First-principles data

Formula & Space group & System & Theory & Remark & Computed energy gap [eV] \\
\hline
PSe2 & #5 & - & HSE06+D3 & - & 2.15 \\
PbHfMg2 & #123 & shear strain of +2.25% between the [100] and [001] directions & HSE06 & - & 0.00 \\
MoWSSe3 & #11 & at 0.5 gigapascals & GFN1-xTB (tight binding) & doubtful: it relaxed to a cell whose proportions differ from the given one's by over 8% & 1.22 \\
carbon oxysulfide & #160 & - & HSEsol & - & 6.13 \\